Computed values

| compound | space group | theory | remark | result |
|---|---|---|---|---|
| IrPtGe | F-43m | DFT-PBEsol | - | bulk modulus K 235 GPa |
| SrCu3 | R-3m | PET-OMat-S (machine-learned potential) | without LO-TO splitting | maximum zone-center phonon frequency (no LO-TO splitting) 222 cm-1 |
| Mg4TiAg | P4/mmm | PBEsol+DMFT | - | largest lasting magnetic moment of any d shell in the paramagnetic regime 0.822 μB; largest equal-time local magnetic moment of any d shell 1.963 μB; quasiparticle mass renormalization 1.544 |
| NaBaSeF | P4/nmm | PET-MAD-S 1.6 (machine-learned potential) | - | elastic stiffness c44 23.57 GPa; Poisson's ratio (Voigt–Reuss–Hill average) 0.263; longitudinal wave velocity of the polycrystalline aggregate 3.910 km s⁻¹; isotropic aggregate VS 2.218 km s⁻¹; Debye temperature from elastic constants 253.2 K |